HSE06 predicts that Co₅NiIn₂ (I4/mmm, no. 139) (remark: doubtful: it includes the strain energy of another functional's geometry) has a formation enthalpy of 0.01 eV atom⁻¹.

vdW-DF-cx predicts that YCu₄Zn₂ (I4/mmm, no. 139) (remark: doubtful: it includes the strain energy of another functional's geometry) has a formation enthalpy of -0.24 eV atom⁻¹.

optPBE-vdW predicts that Ti₃FeN (Cmcm, no. 63) (remark: doubtful: it includes the strain energy of another functional's geometry) has a formation enthalpy of -0.96 eV atom⁻¹.

PBEsol gives IrSbP (P2₁/c, no. 14) a formation enthalpy of -0.61 eV atom⁻¹.

r²SCAN+rVV10 gives TaHf₂S₄Te₂ (Cm, no. 8) a formation enthalpy of -1.20 eV atom⁻¹.

PET-OMat-S (machine-learned potential) predicts that BaIr (P6₃/mmc, no. 194) has a formation enthalpy of -0.23 eV atom⁻¹.

SOGGA predicts that Pt₂CuAl (I4/mmm, no. 139) has a formation enthalpy of -0.71 eV atom⁻¹.

r²SCAN+SOC predicts that La₂Pd₂Si₃Ge (Amm2, no. 38) (remark: doubtful: it includes the strain energy of another functional's geometry) has a formation enthalpy of -0.91 eV atom⁻¹.

PBEsol gives RhCo₄Al₅ (P4/mmm, no. 123) a formation enthalpy of -0.70 eV atom⁻¹.

TM gives Ba₃IrC₃N₃ (P6₃/m, no. 176) (remark: doubtful: it includes the strain energy of another functional's geometry) a formation enthalpy of -0.65 eV atom⁻¹.

SevenNet-0 (machine-learned potential) predicts that Ge₂SnN₄ (R3m, no. 160) has a formation enthalpy of 0.09 eV atom⁻¹.

r2SCAN gives Zr₃Nb₂TaGe₄ (P2/m, no. 10) a formation enthalpy of -0.71 eV atom⁻¹.